Simulation summary

Within rev-vdW-DF2, HfCpN adsorbed on Hf/N-terminated HfN(100) (remark: the program warned about an electronic state) is found to have a Hf-N bond length within the adsorbate of 1.93 Å.